Simulation summary

Formula; System; Theory; Distance between Au and P [Å]
gaseous Au(PMe3)⁻; singlet, in loosely held pieces, anion of: (trimethylphosphine)gold; ωB97X-D3(BJ); 4.494
gaseous Au(PMe3); name: (trimethylphosphine)gold; ωB97X-D3(BJ); 2.325
gaseous Au(PH3); name: (phosphine)gold; ωB97X-D3(BJ); 2.339